Simulation summary

Calculations on NaLiMnBr4 (I-4, no. 82) with r2SCAN yield a cell volume per atom of 32.3 Å³ per atom.
Calculations on a neutral Rh vacancy defect in cubic Laves phase PuRh2 (24-atom host supercell, Pu-rich regime) with PBEsol yield a formation energy of 1.17 eV.
Calculations on O on the N site (next to 2 Ga and 2 In) in In3Ga2AlN6 (P2, no. 3) (1 out of 12) with r2SCAN yield a substitution energy E_sub of -1.69 eV.
With r2SCAN, we obtain for a lithium zirconium oxide(010) slab (Cmmm, no. 65) (4.7 Å thick layer) an E_vac − E_CBM of 1.93 eV.